First-principles data

With r2SCAN, we obtain for orthorhombic BaPuO$_3$ (remark: the magnetic order is undecided) a total magnetic moment per atom of 0.8 μB per atom. With r²SCAN+rVV10, we obtain for Te$_{17}$Se$_{12}$ (space group P1) a total magnetic moment per atom of 0.0 μB per atom. Calculations on CuNb$_2$O$_6$ (space group P4$_2$/mnm) with r2SCAN yield a total magnetic moment per atom of 0.1 μB per atom. Calculations on Y$_3$CuGeSe$_7$ (space group P6$_3$) with r2SCAN yield a total magnetic moment per atom of 0.0 μB per atom. Calculations on cubic perovskite KMgH$_3$ with r2SCAN yield a total magnetic moment per atom of 0.0 μB per atom. Calculations on Ba$_3$Mo$_2$O$_8$ (space group C2) with r²SCAN+U yield a total magnetic moment per atom of 0.0 μB per atom. With r²SCAN+rVV10, we obtain for NH$_4$Ni(HCO$_2$)$_3$ (space group P6$_3$) a total magnetic moment per atom of 0.0 μB per atom. Calculations on Zn$_3$Al$_2$S$_6$ (space group R3) with HSE06 yield a total magnetic moment per atom of 0.0 μB per atom. With r²SCAN+D4, we obtain for P$_4$S$_{10}$ (space group P$\bar{1}$) a total magnetic moment per atom of 0.0 μB per atom. With r²SCAN+rVV10, we obtain for MgAlBO4 (space group Pnma) a total magnetic moment per atom of 0.0 μB per atom. Calculations on Fe4AlGe (space group P3m1) with OFR2 yield a total magnetic moment per atom of 0.0 μB per atom. Calculations on Hf$_2$NiAs (space group P2$_1$/m) with r2SCAN yield a total magnetic moment per atom of 0.0 μB per atom. With revTPSS, we obtain for YNbGe (space group P4/nmm) (remark: the magnetic order is undecided) a total magnetic moment per atom of 0.2 μB per atom. With r2SCAN, we obtain for Sc$_5$Sb$_3$S (space group P6$_3$/mcm) a total magnetic moment per atom of 0.0 μB per atom. With r²SCAN+rVV10, we obtain for AgSn$_4$Se$_8$ (space group R$\bar{3}$m) a total magnetic moment per atom of 0.0 μB per atom. With r2SCAN, we obtain for SrPd$_2$P$_2$ (space group P4/mmm) a total magnetic moment per atom of 0.0 μB per atom. Calculations on LuCu$_6$O$_8$ (space group Fm$\bar{3}$m) with r²SCAN+U (remark: the magnetic order is undecided) yield a total magnetic moment per atom of 0.1 μB per atom. Calculations on YC (space group C2/m) with optB86b-vdW yield a total magnetic moment per atom of 0.0 μB per atom. Calculations on BiPd$_3$O$_6$ (space group Cmmm) with r2SCAN yield a total magnetic moment per atom of 0.0 μB per atom. Calculations on Li$_4$Ti$_9$O$_{20}$ (space group I4$_1$/a) with r²SCAN+U yield a total magnetic moment per atom of 0.0 μB per atom. With r2SCAN, we obtain for Na$_2$O$_2$ (space group Immm) a total magnetic moment per atom of 0.0 μB per atom. Calculations on Li$_2$CaSiS$_4$ (space group I$\bar{4}$2m) with r2SCAN yield a total magnetic moment per atom of 0.0 μB per atom. Calculations on monoclinic MgWO$_4$ with r²SCAN+rVV10 yield a total magnetic moment per atom of 0.0 μB per atom. With r2SCAN, we obtain for Rb$_2$P$_2$S$_6$ (space group Immm) a total magnetic moment per atom of 0.0 μB per atom. Calculations on Nb2S (space group P4/nmm) with r2SCAN yield a total magnetic moment per atom of 0.0 μB per atom. Calculations on NiRhGe$_2$ (space group Pmc2$_1$) with r2SCAN yield a total magnetic moment per atom of 0.0 μB per atom. Calculations on SrZnSnSe4 (space group I222) with r²SCAN+rVV10 yield a total magnetic moment per atom of 0.0 μB per atom.